1. the aqueous cleavage of the Si-O bond of Si(CH2Cl)(OH)2-OSiH3 (a cluster model of a low-k film or a silane's monolayer) by water (helped by H3PO4), 3 further explicit waters, etchant at 1 mol/L, associative path: ωB97M-V/SMD//B3LYP-D4 (remark: this method missed its lab check) Gibbs energy barrier at 25 °C (largest rise from the reactants or any minimum reached first) 90.8 kJ/mol, log10 of the Eyring rate per bond in s⁻¹ (25 °C, 1 mol/L of etchant) -3.1, log10 of the second-order Eyring rate constant per bond in L mol⁻¹ s⁻¹ (25 °C, dilute limit) -3.1
2. wet-etch reaction in which aqueous HF2⁻ breaks the Si-Si bond of silicon modeled as a SiH2(SiH3)-SiH3 cluster, 3 added explicit waters, c(etchant) = 1 mol/L, associative path instead of the lowest path located: ωB97M-V/SMD//B3LYP-D4 (remark: this method missed its lab check) Gibbs energy barrier at 25 °C (largest rise from the reactants or any minimum reached first) 109.6 kJ/mol
3. HF2⁻ attack on the phosphosilicate glass (PSG) model cluster PO(OH)2-OPO(OH)2 in water with rupture of the P–O bond, 3 additional explicit water molecules, 1 M etchant, associative mechanism: ωB97M-V/C-PCM//B3LYP-D4 (remark: this method missed its lab check) Gibbs energy barrier at 25 °C (largest rise from the reactants or any minimum reached first) 80.3 kJ/mol, log10 of the Eyring rate per bond in s⁻¹ (25 °C, 1 mol/L of etchant) -1.3
4. H3PO4-assisted hydrolysis of the Si–Si bond in the silicon cluster model Si(SiH3)(OH)2-SiH3 in aqueous solution, 3 added explicit waters, c(etchant) = 1 mol/L, associative path instead of the lowest path located: ωB97M-V/SMD//B3LYP-D4 (remark: this method missed its lab check) Gibbs energy barrier at 25 °C (largest rise from the reactants or any minimum reached first) 96.0 kJ/mol
5. aqueous In(OH)2(H2O)-PH2 + H2SO4 reaction (In–P cleavage, InP cluster model), pathway with the new ligand coordinating to the metal first, 3 additional explicit waters, preformed etchant complex at 1 mol/L: ωB97M-V/SMD//B3LYP-D4 (remark: this method missed its lab check; the metal has fewer neighbors than in many solids, so may react far more easily than its film; the metal may hold too few waters; ωB97M-V's barriers on metals are below measured ones) Gibbs energy barrier at 25 °C (largest rise from the reactants or any minimum reached first) 82.8 kJ/mol, log10 of the Eyring rate per bond in s⁻¹ (25 °C, 1 mol/L of preassociated etchant) -1.7
6. the aqueous oxidation of the Si-Si bond of SiH2(SiH3)-SiH3 (a cluster model of silicon) by HO2⁻, 3 further explicit waters, etchant at 1 mol/L, multistep oxidation: ωB97M-V/SMD//B3LYP-D4 (remark: this method missed its lab check) Gibbs energy barrier at 25 °C (largest rise from the reactants or any minimum reached first) 48.7 kJ/mol, log10 of the Eyring rate per bond in s⁻¹ (25 °C, 1 mol/L of etchant) 4.3, log10 of the second-order Eyring rate constant per bond in L mol⁻¹ s⁻¹ (25 °C, dilute limit) 4.3
7. aqueous oxidation of the Si-C bond of SiF3-CH3 (a cluster model of a low-k organosilicate) by HO2⁻, microsolvated by 3 additional H2O, c(etchant) = 1 mol/L, oxidation in multiple steps: r2SCAN-D4/SMD//B3LYP-D4 (remark: this method missed its lab check; B3LYP-D4 and ωB97M-V disagree, so the saddle may be misplaced) Gibbs energy barrier at 25 °C (largest rise from the reactants or any minimum reached first, even off the path) 63.6 kJ/mol, log10 of the Eyring rate per bond in s⁻¹ (25 °C, 1 mol/L of etchant) 1.7
8. the aqueous cleavage of the Si-Si bond of SiH(SiH3)2-SiH3 (a cluster model of silicon) by HF, 3 further explicit waters, etchant at 1 mol/L, an alternative to the lowest path found, associative path: LC-ωPBE-D3(BJ)/SMD//B3LYP-D4 (remark: this method missed its lab check) Gibbs energy barrier at 25 °C (largest rise from the reactants or any minimum reached first) 132.5 kJ/mol
9. NH3-mediated Ti–O bond hydrolysis in Ti(OH)3–OTi(OH)3 (TiO2 cluster model) in water, extra explicit H2O: 3, etchant: 1 mol/L, reaction type: hydrolysis: ωB97M-V/SMD//B3LYP-D4 (remark: this method missed its lab check; the metal has fewer neighbors than in many solids, so may react far more easily than its film; the metal may hold too few waters; ωB97M-V's barriers on metals are below measured ones; forms with a further bridge, which can be much lower, were left out) Gibbs energy barrier at 25 °C (largest rise from the reactants or any minimum reached first) 39.9 kJ/mol, log10 of the Eyring rate per bond in s⁻¹ (25 °C, 1 mol/L of etchant) 5.8
10. cleavage of the B–O bond in the borosilicate glass model cluster B(OH)F–OSi(OH)3 by aqueous F⁻, 3 added explicit waters, c(etchant) = 1 mol/L, associative path instead of the lowest path located: PBE0-D3(BJ)/SMD//B3LYP-D4 (remark: this method missed its lab check) Gibbs energy barrier at 25 °C (largest rise from the reactants or any minimum reached first) 93.3 kJ/mol
11. the aqueous cleavage of the Ge-O bond of GeH3-OH by H2O2 (keeping its O-O bond), 3 further explicit waters, etchant at 1 mol/L, associative path: PBE0-D3(BJ)/SMD//B3LYP-D4 (remark: this method missed its lab check) Gibbs energy barrier at 25 °C (largest rise from the reactants or any minimum reached first) 81.1 kJ/mol, log10 of the Eyring rate per bond in s⁻¹ (25 °C, 1 mol/L of etchant) -1.4
12. HF2⁻ attack on the H-rich nitride or polysilazane model cluster SiH(NH2)2-NHSiH3 in water with rupture of the Si–N bond, 3 added explicit waters, c(etchant) = 1 mol/L, associative path instead of the lowest path located: LC-ωPBE-D3(BJ)/SMD//B3LYP-D4 (remark: this method missed its lab check; ωB97M-V's Si-N barriers are far below those from measured etch rates) Gibbs energy barrier at 25 °C (largest rise from the reactants or any minimum reached first) 83.5 kJ/mol